DFT results

perovskite (SrTiO₃)_8 containing 3 Sr-site Nd and 3 Ti-site Al, stress-free P1 structure, one SQS configuration
functional: r2SCAN+rVV10
remark: not checked against measurements; 4f levels left out
O-projected weight of the valence band edge: 0.96
fraction of Ti character at the bottom of the conduction band: 0.96

perovskite LaLuO3, (111) film at 0% biaxial strain, space group Pnma
functional: r2SCAN+rVV10
remark: not checked against measurements; 4f levels left out
O-projected weight of the valence band edge: 0.88
Lu-projected weight of the valence band edge: 0.07
La-projected weight of the valence band edge: 0.05
fraction of La character at the bottom of the conduction band: 0.69
fraction of Lu character at the bottom of the conduction band: 0.28